Simulation summary

Calculations on a supported Fe_4 cluster on bare GaN(10-10) (most stable structure located, not reacted with the substrate) with r2SCAN+rVV10 (remark: this method missed its lab check; rests on an intact structure that is metastable against reacting with the surface; the flat form isn't level) yield an energy per atom above the bulk-metal reference of 1.43 eV, an Eb/n relative to isolated gas-phase atoms (positive = bound) of 3.46 eV and an E_frag (2 + 2 atoms, fragments adsorbed) of 1.15 eV.
Calculations on cation-codoped polar orthorhombic HfO2 containing Ca (3.12% of cation sites) and W (3.12% of cation sites) (stress-free, single Hf30CaWO64 special quasirandom structure, collective polarization reversal through the Pbcm intermediate with oxygen crossing the cation planes) with DFT (PBEsol) (remark: the same calculation in r2SCAN+rVV10 missed its lab check; real films switch at far lower fields) yield an Ec (intrinsic, max. path slope, forward) of 19.7 MV/cm and an Ec (intrinsic, max. path slope, backward) of 21.5 MV/cm.
With r2SCAN meta-GGA, we obtain for oxygen vacancy (V_O) in the vicinity of the HfO2/Ge(001) interface (0.4 Å into the amorphous HfO2 from interface 1, the upper (001) face of Ge against HfO2, total charge 0, reaction: the O vacancy + H2 → 2 H on its cations) (remark: one path at one site in one model; the bonds that change differ from those named; not checked against measurements) a forward reaction barrier of 1.35 eV, an ETS − EFS of 1.81 eV and an energy of reaction (final minus initial state) of -0.46 eV.
With r2SCAN meta-GGA, we obtain for a Zn dopant on a Si site in 4H-SiC (h configuration on the Si sublattice, M(q = -1) = 1 μ_B, M(q = -2) = 0 μ_B) (remark: such values missed their lab check) a ΔE_rel at q = -1, initial geometry q = -2 of 0.22 eV, a Huang–Rhys factor on the q = -1 potential energy surface, starting from the q = -2 structure of 3.7, a ħΩ (charge -1, -1/-2 configuration coordinate) of 46 meV, a ΔE_rel at q = -2, initial geometry q = -1 of 0.31 eV, a Huang–Rhys factor on the q = -2 potential energy surface, starting from the q = -1 structure of 4.8 and a ħΩ (charge -2, -1/-2 configuration coordinate) of 55 meV.
Calculations on a vacuum-separated Hf0.5Zr0.5O2 (112) slab containing 8 cation planes and constructed from the tetragonal structure (space group P42/nmc) (indices in the a, b, c = 3.6, 3.6, 5.2 Å setting, Hf/Zr alternating plane by plane, after adsorption of 1 HCl per side per 37 Å² cell) with r2SCAN+rVV10 (remark: not checked against measurements; it may have no barrier to the lower form; sensitive to the arrangement of H; only metastable) yield an average Bader charge on the cations of cation plane 1, counting from the surface of higher vacuum energy of 2.62 e, an average Bader charge on the cations of cation plane 2, counting from the surface of higher vacuum energy of 2.65 e, an average Bader charge on the cations of cation plane 3, counting from the surface of higher vacuum energy of 2.69 e, an average Bader charge on the cations of cation plane 4, counting from the surface of higher vacuum energy of 2.68 e, an average Bader charge on the cations of cation plane 5, counting from the surface of higher vacuum energy of 2.68 e and an average Bader charge on the cations of cation plane 6, counting from the surface of higher vacuum energy of 2.69 e.
With ωB97M-V/C-PCM//B3LYP-D4, we obtain for the aqueous Hf(OH)F2-OHf(OH)3 + HCl reaction (Hf–O cleavage, HfO2 cluster model) (3 additional explicit water molecules, 1 M preassociated etchant, incoming ligand binds to the metal first) (remark: this method missed its lab check; the change with temperature is unreliable; the metal has fewer neighbors than in many solids, so may react far more easily than its film; the metal may hold too few waters; ωB97M-V's barriers on metals are below measured ones; forms with a further bridge, which can be much lower, were left out) a log10(k_Eyring/s⁻¹) per bond at 80 °C with 1 mol/L pre-associated etchant of 1.7.
With BEEF-vdW + harmonic transition-state theory on rescaled rev-vdW-DF2 geometries and vibrations, we obtain for H in-diffusion at Al-terminated Al3Ti(110) (1.4 H atoms per nm², from the lowest-energy site up to 2.15 Å below the surface to the lowest-energy site 2.15–5 Å below it, without tunneling) (remark: not checked against measurements) a log₁₀[k(200 °C)/s⁻¹] of 10.9, a log₁₀[k(300 °C)/s⁻¹] of 11.3 and a log₁₀[k(400 °C)/s⁻¹] of 11.6.
With PBEsol on r2SCAN+rVV10 geometries, we obtain for a substrate-free HfO2 film with a thickness of 4 cation layers, cut parallel to the (011) plane of the polar Pca21 crystal (c as the polar axis, 1 O²⁻ taken from the negative surface and placed on the positive one per 1×2 cell of area 74 Å², polarity that of the as-cut slab) (remark: not checked against measurements; the film left that phase as it relaxed, and what it became depends on the search; the bare film is only metastable) a (E − E_bare)/N for N charge pairs placed on the film's surfaces of -2.725 eV.
With transition-state theory on RPBE//r2SCAN+rVV10, we obtain for the etch step (*O)Si(OH)3 + H2O(g) → *OH + Si(OH)4(g) (H2O breaking the last Si-O back bond; once the site has reacted with 2 H2O) on amorphous Si2N2O with 1.7 NH2, 3.4 OH and 3.4 NH per nm² (at the Si that starts bonded to O at 1.62, O at 1.63, O at 1.63 and O at 1.68 Å, whose 1.68 Å bond breaks, 1.18 nm² cell) (remark: r2SCAN+rVV10 missed its lab check on barriers; a higher saddle may lie on the way; its edge-sharing tetrahedra may be unusually reactive; one patch of a glass that a learned potential made; one site of one small amorphous model; the surface is metastable, as it has a lower form) a base-10 logarithm of the reaction rate in s⁻¹ per unoccupied site, starting from the gaseous reactant at 1 Torr and 25 °C of -18.2, a base-10 logarithm of the reaction rate in s⁻¹ per unoccupied site, starting from the gaseous reactant at 1 Torr and 250 °C of -9.6 and a base-10 logarithm of the reaction rate in s⁻¹ per unoccupied site, starting from the gaseous reactant at 1 Torr and 600 °C of -4.9.
With RPBE on r2SCAN geometries, we obtain for vacancy-mediated vanadium diffusion in RuAl (Pm-3m) (replacing aluminum, with an aluminum-site vacancy as its partner) (remark: the same calculation in r2SCAN missed its lab check; a lower, disordered structure isn't counted; a lower path may be missing; the vacancy wasn't relaxed in its final electronic state) a Q at fixed vacancy concentration of 3.31 eV.
Calculations on the reaction GeCl4(g) → GeCl3* + Cl* (dissociative adsorption) at neighbouring atoms of two dimers in one row (bare Si and bare Si) on 2×1-reconstructed Si(001), otherwise H-terminated (surface cell area 2.36 nm²) with r2SCAN+rVV10 (remark: not checked against measurements) yield a ΔE_ads before reaction (negative if bound) of -0.37 eV and an overall reaction energy, from the separated reactants to the product of -3.29 eV.
With HSE06 on r2SCAN+rVV10 geometries, we obtain for 16-formula-unit rock-salt MgO supercell with 4 Ga_Mg and 2 V_Mg (lowest in energy of the arrangements tried, relaxed to σij = 0, C2/m space group) (remark: not checked against measurements) a theoretical Eg of 5.6 eV.
Calculations on NH2NH on O-precovered Ru(10-15) (8.9 O/nm²) (1.35 nm² surface supercell) with rev-vdW-DF2 (remark: this method missed its lab check on clean surfaces; the layer rearranges into a higher form than its reference, and a lower one may exist; the search may have missed a lower arrangement of the layer) yield an E_f (vs. NH3(g), H2(g)) of 0.49 eV and a change in E_ads with respect to the pristine surface (positive = less strongly bound) of 0.56 eV.
With r2SCAN meta-GGA, we obtain for the C_Si–H complex near the Si(001)/Si3N4 interface (distance from interface 1 into the Si: 3.8 Å) (remark: one site in one model; shallow levels aren't counted) a charge state stable for all Fermi levels in the Si band gap of 1 e.
With r2SCAN meta-GGA, we obtain for Na_i migration in IrO2 (P42/mnm) a Bader charge of Na in the lowest-energy configuration of 0.83 e, a magnetic moment of Na in the lowest-energy state of 0 μB, a ground-state relaxation volume of 7.8 Å³, a d_min(Na-O) in the lowest-energy configuration of 1.99 angstrom and a d_min(Na-Ir) in the lowest-energy configuration of 2.40 angstrom.
Calculations on an O atom (bonded to 1 In and 2 Ga at 1.90 to 2.08 Å) in amorphous In-Ga-O with In:Ga = 1:1 (pristine, quenched model 6) with LAK on r2SCAN geometries (remark: such values missed their lab check; a learned potential made the glass) yield a nuclear quadrupole coupling constant C_Q of ¹⁷O of 4.73 MHz.
Calculations on an O atom (bonded to 3 In and 1 Zn; 3.66 Å from the defect) at interstitial H (charge +1; as a hydroxyl; nearest metals In at 2.6 Å, In at 2.6 Å, In at 2.6 Å, In at 2.8 Å and In at 3.4 Å) in amorphous In-Zn-O with In:Zn = 5:1 with LAK on r2SCAN geometries (remark: such values missed their lab check; a learned potential made the glass) yield a nuclear quadrupole coupling constant C_Q of ¹⁷O of 2.49 MHz.
With HSE06 hybrid DFT, we obtain for the Ti_W defect in freestanding single-layer 2H-WSe2 at −2% biaxial strain (remark: a lower bound, as the guest's own compounds aren't counted; not checked against measurements) a neutral defect formation energy under W-rich conditions, with μ_Ti referenced to hcp Ti of -0.46 eV and a neutral defect formation energy under Se-rich conditions, with μ_Ti referenced to hcp Ti of -2.36 eV.
With DD-PBE0 on HSE06 geometries, we obtain for Tc on Sn's site in rutile SnO2 (P42/mnm) (charge +2, spin 1/2, about D2h symmetry, nucleus: O with 1 Tc at 1.93 Å and 2 Sn at 2.14 to 2.17 Å, 1.93 Å from the atom with the most spin, mean of 4 alike) a ¹⁷O hyperfine coupling (Axx + Ayy + Azz)/3 of 0.57 MHz, an anisotropic part b of the ¹⁷O hyperfine interaction (A∥ = a_iso + 2b) of -6.65 MHz, a ¹⁷O nuclear quadrupole coupling e²Qq/h of 2.99 MHz and a spin-up minus spin-down electron count in the atom's Voronoi cell of 0.026 electrons.
Calculations on an O atom (bonded to 2 In and 1 Zn at 1.94 to 2.14 Å) in amorphous In-Zn-O with In:Zn = 1:3 (pristine, quenched model 5) with LAK on r2SCAN geometries (remark: such values missed their lab check; a learned potential made the glass; the sign means little, as η is near 1) yield a nuclear quadrupole coupling constant C_Q of ¹⁷O of 3.51 MHz.
Calculations on a Zn atom (bonded to 4 O; 2.87 Å from the defect) at an O vacancy holding two H (charge +2; as one H on metal and a hydroxyl; the missing O was bonded to 3 In and 1 Zn; nearest metals In at 2.0 Å, Zn at 2.3 Å, In at 2.4 Å, In at 2.8 Å and Zn at 2.8 Å) in amorphous mixed oxide of indium, gallium and zinc in the atomic proportions 2:1:3 with r2SCAN meta-GGA (remark: such values missed their lab check; a learned potential made the glass; the sign means little, as η is near 1) yield a ⁶⁷Zn quadrupolar coupling constant C_Q of 22.6 MHz and an EFG tensor asymmetry of 0.96.
Calculations on a substrate-free ZrO2 film with a thickness of 6 cation layers, cut parallel to the (111) plane of the polar Pca21 crystal (Ps ∥ c, OH⁻-covered positive face and H⁺-covered negative face (1 each), 1 Sr on Zr and 1 V_O per 46 Å² cell, dopants in the surface cation layer under the OH⁻) with r2SCAN+rVV10 (remark: not checked against measurements; includes a lasting rearrangement of the host; sensitive to the arrangement of H; the k-mesh can miss a band edge) yield an ionization energy at the positive polar face of 5.91 eV, an ionisation potential at the negatively polarised face of 6.30 eV, an EA (positive polar face) of 1.62 eV, an electron affinity (negative polarization face) of 2.01 eV and a theoretical Eg (counting any surface states) of 4.3 eV.
With DFT (PBEsol), we obtain for zinc blende AlN co-doped with 8.33% Be and 8.33% Ge on the cation sites (σ = 0, single SQS configuration, Al40Be4Ge4N48) (remark: not checked against measurements) an a-axis length of 4.352 angstrom.
With scalar-relativistic r2SCAN, we obtain for an isolated neutral Lu–Hg atom pair (lowest-lying electronic state obtained) a gap from the lowest to the next electron configuration found with the atoms 0.45 Å apart of 0.76 eV, a gap from the lowest to the next electron configuration found with the atoms 0.5 Å apart of 0.86 eV, a gap from the lowest to the next electron configuration found with the atoms 0.6 Å apart of 0.54 eV, a gap from the lowest to the next electron configuration found with the atoms 0.7 Å apart of 0.22 eV, a gap from the lowest to the next electron configuration found with the atoms 0.8 Å apart of 0.25 eV and a gap from the lowest to the next electron configuration found with the atoms 0.9 Å apart of 0.12 eV.